DFT results

[r2SCAN+rVV10] La6Si2AsI3 in C2/m, no. 12: La 5d partial density of states at the Fermi level per eV per La atom = 0.77, La 4f partial density of states at the Fermi level per eV per La atom = 0.081, Si 3p partial density of states at the Fermi level per eV per Si atom = 0.080, As 4s partial density of states at the Fermi level per eV per As atom = 0.001, As 4p partial density of states at the Fermi level per eV per As atom = 0.041, I 5p partial density of states at the Fermi level per eV per I atom = 0.043
[DFT (r2SCAN)] Sr2Pt4InGa3 in P-4m2, no. 115: 5d orbital population per Pt atom (occupied states) = 9.1, E_F-referenced center of mass of the occupied Pt 5d partial DOS = -3.39 eV, 5s orbital population per In atom (occupied states) = 1.2, E_F-referenced center of mass of the occupied In 5s partial DOS = -5.89 eV, 5p orbital population per In atom (occupied states) = 2.1, E_F-referenced center of mass of the occupied In 5p partial DOS = -3.46 eV
[r2SCAN shifted to the HSE06 gap+SOC] KPa2O5F in P4/mmm: ordinary index n_o at 589 nm (E ⊥ c) = 1.91, c-axis refractive index at 589 nm = 1.77
[DFT (r2SCAN)] HfZr9Sn2 in P4/mmm, no. 123: g(E_F) = 1.10 per eV per atom
[r2SCAN+U+rVV10 shifted to the HSE06 gap] RbCaCrCl6 in P-31c, no. 163: long-wavelength refractive index = 1.67, ε_∞ = 2.80, refractive index n (λ = 589 nm) = 1.70, static electronic birefringence = 0.014, birefringence Δn at 589 nm = 0.016, Abbe number (ν_d) = 30
[DFT (r2SCAN)] Sr3Sn2Ge2 in Immm, no. 71: volume = 30.8 Å3/atom
[r2SCAN shifted to the HSE06 gap] Cs3CuHg2F9 in C2/m, no. 12: refractive index n at 45° from [100] (λ = 589 nm) = 1.68, refractive index (589 nm, 45° from c) = 1.70, refractive index along the b axis at 589 nm = 1.70
[DFT (r2SCAN)] NbGa in I41/amd, no. 141: volume = 16.5 Å3/atom
[DFT (r2SCAN)] Ti5FeZn4 in P4/mmm, no. 123: μ_Fe = 1.63 μB
[DFT (r2SCAN)] LaMnN3 in Cmcm, no. 63: volume = 13.3 Å3/atom
[DFT (r2SCAN)] SrLa2Si6 in P6/mmm, no. 191: reflectance at a wavelength of 450 nm = 46 %, reflectance at a wavelength of 550 nm = 57 %, reflectance at a wavelength of 633 nm = 63 %, reflectance at a wavelength of 650 nm = 65 %
[r2SCAN+rVV10] Sr2Au2BiAs in P-6m2, no. 187: electronic density of states N(E_F) with SO coupling = 0.09 per eV per atom
[DFT (r2SCAN)] Y4NiTe in Pnma, no. 62: magnitude of the Ni spin magnetic moment with spin-orbit coupling = 0.20 μB, net μ_spin (SOC) = 1.53 μB per formula unit
[DFT (r2SCAN)] SrLaMg2 in Fm-3m, no. 225: ⟨V_Bader⟩(Sr) = 23.5 Å3, ⟨V_Bader⟩(La) = 36.9 Å3, ⟨V_Bader⟩(Mg) = 37.9 Å3
[DFT (r2SCAN)] V5Si3N in P63/mcm: calculated E_gap = 0.00 eV
[r2SCAN+U] HoFeTeO6 in P-31c, no. 163: electron effective mass m_n* (density of states) = 16 m_0, N_C (300 K) = 1.6e+21 cm^-3, energy offset of the next same-spin conduction band = 0.00 eV, effective mass of holes = 8.6 m_0, density-of-states mass m_d* for holes = 13 m_0, effective density of states in the valence band at 300 K = 1.1e+21 cm^-3
[DFT (r2SCAN)] SrZn2In5 in Immm: minimum zinc–indium bond distance d_min = 2.67 angstrom, minimum strontium–zinc bond distance d_min = 3.57 angstrom
[r2SCAN shifted to the HSE06 gap] Cs3VO2(SO4)2 in P2/c, no. 13: refractive index n at 18° from [100] (λ = 589 nm) = 1.60, refractive index (589 nm, 38° from c) = 1.64, refractive index along the b axis at 589 nm = 1.64
[r2SCAN+rVV10] C12H7LaN2O7 in Cc: Pugh's ductility index (B/G) = 2.62, longitudinal wave speed c_L = 4.55 km/s, transverse acoustic velocity = 2.29 km/s, average acoustic velocity = 2.57 km/s, characteristic Debye temperature Θ = 353 K, minimum lattice thermal conductivity = 1.1 W m-1 K-1
[DFT (r2SCAN)] Rb3AgF4 in Pmn21, no. 31: calculated minimum direct band gap = 3.34 eV
[DFT (r2SCAN)] NaTl2PuF6 in C2/m, no. 12: conduction-band effective mass = 0.53 m_0
[r2SCAN+U+rVV10] Ag2CuBr6 in P21/c: volume = 26.6 Å3/atom
[DFT (r2SCAN)] Ca2InSbO6 in P21/c: magnitude of C_Q(In) = 39.2 MHz, highest nuclear quadrupole resonance frequency of indium = 6.18 MHz, principal EFG component V_zz at the Sb site = -1.41 ×10²¹ V/m², EFG asymmetry (Sb) = 0.88, magnitude of C_Q(Sb) = 18.5 MHz, highest nuclear quadrupole resonance frequency of antimony = 5.00 MHz
[DFT (r2SCAN)] Ru2GaSn in P4/mmm, no. 123: wavelength of the dip in R(λ) = 410 nm, reflectance at the dip minimum = 38 %